Calculated properties

Formula; Symmetry; Method; Remark; Result
YMnFeB2; I-4m2, No. 119; r2SCAN meta-GGA; metallic, and in good metals electrons carry most of the heat; "B/G 1.35; longitudinal sound velocity 6.48 km/s; speed of sound (transverse waves) 3.95 km/s; mean sound speed 4.37 km/s; T_D 563 K; κ_L,min 1.5 W/m-K"
scheelite ytterbium phosphate; -; r2SCAN meta-GGA; -; "conduction-band density-of-states effective mass 31 mₑ; conduction-band effective DOS at 300 K 4.3e+21 cm⁻³; energy of the next same-spin conduction band above the lowest conduction band 0.00 eV; effective mass (holes) 4.7 mₑ; density of states effective mass of holes 6.9 mₑ; effective density of states for holes at T = 300 K 4.6e+20 cm⁻³"
PdGe2; Cmce; r2SCAN meta-GGA; -; "unscreened intraband plasma energy 5.07 eV; lowest bare plasma energy over all polarisations 3.42 eV; lowest plasmon energy 17.40 eV; α_s (opaque sample) 37 %; luminous transmittance of a 10 nm thick film 15 %; spectral extent of optical hyperbolicity 0.00 eV"
Cu2MnSnTe2Se2; C2; HSE06 hybrid DFT; -; theoretical band gap 0.81 eV
Gd2MnSbO7; Imma, No. 74; r2SCAN+U; -; "Sb 5s orbital occupancy per atom 0.7; normalized first moment of the occupied Sb 5s projected density of states about the VBM -9.30 eV; Sb 5p orbital occupancy per atom 1.1; normalized first moment of the occupied Sb 5p projected density of states about the VBM -6.11 eV; O 2p orbital occupancy per atom 5.0; normalized first moment of the occupied O 2p projected density of states about the VBM -3.81 eV"
PtGa2Al8; C2/m, No. 12; r2SCAN meta-GGA; -; "absorptive part of the interband relative permittivity at 3 eV 16; absorptive part of the interband relative permittivity at 5 eV 3.8"
HfPt9In2; P4/mmm, No. 123; r2SCAN meta-GGA; -; "absorptive part of the interband relative permittivity at 0.5 eV 28; absorptive part of the interband relative permittivity at 0.75 eV 41; absorptive part of the interband relative permittivity at 1 eV 31; absorptive part of the interband relative permittivity at 1.25 eV 23; absorptive part of the interband relative permittivity at 1.5 eV 26; absorptive part of the interband relative permittivity at 2 eV 42"
Y3RhPt8; R3m, No. 160; r2SCAN meta-GGA; -; "density of states at the Fermi level with spin-orbit coupling 0.83 per eV per atom; spin-orbit-corrected cohesive energy E_coh 5.80 eV atom⁻¹"
PaTcPO; P4/nmm; r2SCAN meta-GGA; -; "CIELAB lightness L* 76; CIE 1976 a* coordinate -2; CIELAB b* (+ yellow, − blue) 8; colour coordinate C* (CIELAB) 8"
Cs3Cu2HgF9; P-3m1; r2SCAN meta-GGA; -; magnetization M 0.13 μB/atom
TaNiB2; Pnma, No. 62; r2SCAN meta-GGA; -; incompressibility 302 GPa
Ba5Co4MnO14; P21, No. 4; r2SCAN+U shifted to the HSE06 gap; -; "n (λ = 589 nm, E nearly ⊥ bc) 2.43; n_b(589 nm) 2.56; refractive index (589 nm, 9° from c) 2.63"